Computed values

In-Ga-Zn oxide (amorphous, 2:2:1 metal atomic ratio), O atom (bonded to 1 In, 1 Ga and 2 Zn; 3.29 Å from the defect) at interstitial H (charge -1; as a hydroxyl; nearest metals Zn at 2.5 Å, Ga at 2.5 Å, In at 2.8 Å, Zn at 2.8 Å and In at 3.0 Å); LAK on r²SCAN geometries (remark: such values missed their lab check; a learned potential made the glass; metals trap two of the electrons, and in HSE06 such forms are almost never as stable as charge +1); ¹⁷O quadrupole coupling constant (C_Q): -3.18 MHz
CH3NCHC(CH2)O adsorbed on Ni/Si-terminated NiSi(010) (axes b < a < c); optB88-vdW//rev-vdW-DF2 (remark: the same calculation in rev-vdW-DF2 missed its lab check); reaction energy of formation from gaseous CH₄, H₂O, NH₃ and H₂: 2.60 eV
GaN(0001) surface with spectator H adatoms away from the reaction site, reaction Al(CH3)3(g) + NH2* → NH(Al(CH3)2)* + CH4(g) (exchange with a surface group; the two bonds swap partners) at a surface Ga atom, 3/4 ML H, with an H-terminated Ga neighbour, 1.05 nm² supercell; transition-state theory on ωB97M-V//r²SCAN+rVV10 (remark: not checked against measurements; other bonds change too; the surface rearranged as it relaxed); log₁₀ of the rate of crossing the barrier from the gas, per free site, in s⁻¹, at p = 1 Torr and T = 700 °C: 1.4; log₁₀ of the rate of crossing the barrier from the gas, per free site, in s⁻¹, at p = 1 Torr and T = 900 °C: 1.1; log₁₀ of the rate of crossing the barrier from the gas, per free site, in s⁻¹, at p = 1 Torr and T = 1100 °C: 1.0
amorphous In-Ga-Zn oxide (In:Ga:Zn = 5:1:6), Zn atom (bonded to 5 O; 3.85 Å from the defect) at an O vacancy (charge +2; the missing O was bonded to 2 In and 1 Ga; nearest metals In at 2.2 Å, Ga at 2.5 Å, Zn at 3.2 Å, Zn at 3.3 Å and In at 3.3 Å); DFT (r2SCAN) (remark: such values missed their lab check; a learned potential made the glass; includes a lasting rearrangement of the glass); zinc-67 quadrupolar coupling C_Q: 16.5 MHz; ηQ: 0.59
amorphous SiO2 with 4.1 OH per nm², reaction O-[C4H12NSi]* + Ti(NMe2)4 → O-Ti(NMe2)3* + [C4H12NSi]NMe2 (Ti(NMe2)4 = tetrakis(dimethylamido)titanium) at a full inhibitor layer of bis(dimethylamino)dimethylsilane (bound by SiMe2(NMe2)2 + H* → SiC4H12N* + C2H7N; 2.1 per nm²), less one molecule per cell,, 1.45 nm² cell, gas at 10 Pa; transition-state theory on rev-vdW-DF2//r²SCAN+rVV10 (remark: not checked against measurements; a higher saddle may lie on the way; an unconfirmed saddle; one patch of a glass that a learned potential made; the reference layer relaxed to a lower form; the slab has a lower form; with estimated vibrations); log10 k_fwd (k_fwd in s⁻¹, adsorbed reactant) at 250 °C: -2.9
low-density a-InGaZnO₄ (ρ = 4.75 g/cm³), O atom (bonded to 2 In, 1 Ga and 1 Zn; 3.03 Å from the defect) at an O vacancy (charge +2; the missing O was bonded to 2 In and 1 Zn; nearest metals In at 2.5 Å, Zn at 2.6 Å, In at 2.7 Å, Ga at 3.3 Å and Ga at 3.6 Å); LAK on r²SCAN geometries (remark: such values missed their lab check; a learned potential made the glass; the structure isn't a minimum in HSE06; includes a lasting rearrangement of the glass; the sign means little, as η is near 1); ¹⁷O quadrupole coupling constant (C_Q): 3.11 MHz
perovskite SrTiO₃ with 1 Sr replaced by Ba in a supercell of 4 formula units, (001) film at +3% biaxial strain, space group Pmm2, pseudocubic axes a ≤ b, single domain at 0 K and fixed strain; r²SCAN+rVV10 with PBEsol's Born charges and ε∞ (remark: this method missed its lab check; for one orientation of the dopants; the cell is polar, so this may be a frozen ferroelectric's response; its symmetry isn't settled; omits the quantum motion that keeps real SrTiO3 non-polar); smallest principal value of the zero-frequency dielectric tensor: 26.7; middle eigenvalue of the static dielectric tensor: 56.9; highest principal value of the static permittivity tensor: 65.6
gaseous antimony triiodide (SbI3), Sb atom (bonded to 3 I), free molecule; PBEsol ΔSCF on r²SCAN+rVV10 geometries (remark: its lab check passed, but lacked some of these elements; its calibration, in a metal, may not carry over); Sb 3d5/2 core ionization energy (vacuum-level reference, calibrated using one measured peak): 536.54 eV
amorphous indium-zinc oxide (1:3 In:Zn), O atom (bonded to 2 In and 1 Zn at 2.08 to 2.14 Å), quenched structure 4, no defects; LAK on r²SCAN geometries (remark: such values missed their lab check; a learned potential made the glass); ¹⁷O quadrupole coupling constant (C_Q): 4.04 MHz
SrTiO₃-based perovskite alloy with 1 La on the Sr sublattice and 1 Al on the Ti sublattice per 4 formula units, lowest arrangement found, (111) film at -2% biaxial strain, space group P1, pseudocubic axes a ≤ b ≤ c; PBEsol on r²SCAN+rVV10 geometries (remark: not checked against measurements; for one orientation of the dopants); mean Born effective charge Z*aa of O: -2.89 e; mean Born effective charge Z*bb of O: -2.97 e; ⟨Z*cc⟩ of O: -2.96 e
bare β-Ga2O3(010), reaction Ga* + 3 CH3OH(g) → Ga vacancy holding 3 H + Ga(OCH3)3(g) at a top Ga atom (originally bonded to 3 O), 1.37 nm² cell; ωB97M-V//r²SCAN+rVV10 (remark: r2SCAN+rVV10 missed its lab check on which materials etch; the surface is metastable, as it has a lower form); overall reaction energy, normalised to the number of atoms removed: -1.90 eV
In-Ga-Zn oxide (amorphous, 5:1:3 metal atomic ratio), O atom (neighbours Zn at 2.11 Å (which has 4 O), In at 2.12 Å (5 O), Zn at 2.20 Å (5 O), In at 2.32 Å (5 O); 2.54 Å from the defect) at an O vacancy (charge +2; the missing O was bonded to 3 In; nearest metals In at 2.3 Å, In at 2.6 Å, In at 2.6 Å, Zn at 2.9 Å and In at 2.9 Å), smeared by 1 eV, energy axis anchored to the peak position measured for ZnO; r²SCAN with half a core hole (remark: such values missed their lab check; a learned potential made the glass); O K-edge onset energy (σ = 0.25 Mb): 530.72 eV; O K-edge XAS centroid (528–548 eV): 538.05 eV; location of the 1st of 2 maxima in the O K-edge absorption cross-section: 534.2 eV; O K-edge photoabsorption peak location (no. 2 of 2): 537.2 eV